Computed values

| crystal | space group | case | theory | remark | substitution energy E_sub [eV] |
|---|---|---|---|---|---|
| Ga4As3Bi | C2 | Ge_As (site 1 of 2), 1 of 18 replaced | LDA | doubtful: it includes the strain energy of another functional's geometry | 0.7 |
| Cs3Ag3P2 | R-3m | Mg_Ag, 1 of 12 replaced | PET-OMat-S (machine-learned potential) | - | 0.1 |
| AlB2-type MgB2 | - | Ag_Mg, 1 of 24 replaced | r2SCAN+rVV10 | doubtful | 2.2 |
| Co4PtNiAl2 | C2/m | Sn_Al, 1 of 8 replaced | MACE-MPA-0 (machine-learned potential) | - | 1.4 |